LaAsTe(112) surface (Pnma, #62) was studied in r2SCAN+rVV10, where its surface energy per unit area equals 0.85 J/m^2. The (001) surface of Hf3Sn2O8 (P21/c) was studied in r2SCAN, where its surface energy per unit area equals 1.21 J/m^2.